Formula & Space group & System & Theory & Remark & Formation energy with Fermi level in mid gap [eV] \\
\hline
CsNb4Br11 & Pmma & Cs vacancy, in the growth that favours it most & r2SCAN+rVV10 with HSE06 band edges & further charges may be stable & 0.62 \\
monoclinic cadmium orthoarsenate & P2$_{1}$/c, no. 14 & interstitial H atom (H$_{\mathrm{i}}$), in the growth that favours it most & r2SCAN with HSE06 band edges & - & -0.51 \\
triclinic FeSi$_{4}$As$_{4}$ & P1, no. 1 & Se dopant on an As site (Se$_{\mathrm{As}}$), site 1a at 0.16 0.02 0.31, in the growth that favours it most & r2SCAN with HSE06 band edges & - & 0.55 \\
tetragonal magnesium gallium oxide & P4$_{1}$22, no. 91 & F dopant on an O site (F$_{\mathrm{O}}$), site 8d at 0.01 0.26 0.75, in the growth that favours it most & r2SCAN with HSE06 band edges & further charges may be stable & -0.32 \\
trigonal Bi$_{2}$Ca$_{2}$Se$_{5}$ & P-3m1, no. 164 & Sn dopant on a Bi site (Sn$_{\mathrm{Bi}}$), in the growth that favours it most & r2SCAN+rVV10 with HSE06 band edges & - & 0.40 \\
2H-molybdenum(IV) selenide & - & Re dopant on a Mo site (Re$_{\mathrm{Mo}}$), in the growth that favours it most & r2SCAN+rVV10 with HSE06 band edges & - & 0.62 \\
tetragonal GaPt$_{2}$Zr$_{2}$Sb & I-42d, no. 122 & interstitial H atom (H$_{\mathrm{i}}$), in the growth that favours it most & r2SCAN with HSE06 band edges & - & 1.34 \\
tetragonal AlMg$_{2}$AgTe$_{4}$ & I-42m, no. 121 & vanadium dopant on a Mg site, in the growth that favours it most & r2SCAN+rVV10 with HSE06 band edges & further charges may be stable & 1.09 \\